DFT results

| Formula | Space group | Method | Remark | Result |
|---|---|---|---|---|
| Ir-Pt-Ga compound IrPt2Ga8 | C2/m | r2SCAN | - | atomic volume 16.3 A^3/atom |
| Sr-Mg-Ag compound SrMg3Ag9 | C2/m | r2SCAN | - | Vzz at the Sr nucleus 1.30 ×10²¹ V/m²; ηQ(Sr) 0.94; absolute value of eQV_zz/h at the strontium nucleus 9.60 MHz; frequency of the uppermost Sr NQR line 1.48 MHz |
| Sc3Hf2Co2 | C2/m | r2SCAN | - | volume dependence of the magnetic moment, ∂ln m/∂ln V 3.00; incompressibility K 86.5 GPa |
| C8H4Cl2N2S2 | P-1 | r2SCAN+rVV10 | - | atomic volume 13.6 A^3/atom |
| LaMgSn6 | P4/mmm | r2SCAN | - | E_f -0.26 eV/atom |
| rhodium palladium germanide (RhPdGe2) | P21/m | r2SCAN | - | average Rh Bader charge -0.45 e; average Pd Bader charge -0.34 e; average Ge Bader charge 0.40 e |
| EuCoO3 | Pnma | HSE06 | - | calculated band gap 2.79 eV |
| Hf-Ni-Ga compound Hf2Ni9Ga | P4/mmm | r2SCAN | metallic, and in good metals electrons carry most of the heat | Pugh's ratio B/G 2.14; vl 5.45 km s⁻¹; transverse wave speed cT 2.93 km s⁻¹; Debye sound velocity vD 3.27 km s⁻¹; Debye temperature θD 424 K; κph,min 1.2 W/m·K |
| B2CuO6Pb2 | P21/c | r2SCAN+U | - | E_f -1.90 eV/atom |
| CoC2O4·4H2O | P-1 | r2SCAN+U+rVV10 | - | 3d orbital population per Co atom (occupied states) 7.2; occupied Co 3d band center relative to the valence band maximum -1.88 eV; 1s orbital population per H atom (occupied states) 0.4; occupied H 1s band center relative to the valence band maximum -7.45 eV; 2p orbital population per C atom (occupied states) 1.9; occupied C 2p band center relative to the valence band maximum -6.94 eV |
| BaCu6Ge2S8 | Pbcm | r2SCAN | - | effective mass of electrons 0.25 mₑ |
| Ni2MnO2(BO3) | Pbam | HSE06 | - | calculated band gap 2.72 eV |
| Mo-Mn-Fe compound MoMnFe | R-3m | r2SCAN | - | average Mo Bader charge 0.28 e; average Mn Bader charge -0.01 e; average Fe Bader charge -0.27 e |
| scandium iron ruthenium carbide (ScFeRu2C) | P4/mmm | r2SCAN | - | bare Drude plasma energy 2.88 eV; unscreened plasma energy (minimum over polarisation directions) 2.39 eV; lowest bulk plasmon energy 15.01 eV; solar absorptivity of the opaque material 47 %; daylight transmission at 10 nm thickness 18 %; width of the hyperbolic frequency range 0.00 eV |
| ZnMnIn4Se8 | P-4 | r2SCAN+rVV10 | - | effective mass of conduction electrons within the a–b plane 0.17 mₑ; conduction-band effective mass along c 0.20 mₑ |
| silver fluoborate | Pnma | r2SCAN | - | hole effective mass along a 6.3 mₑ; mh* along b 19 mₑ |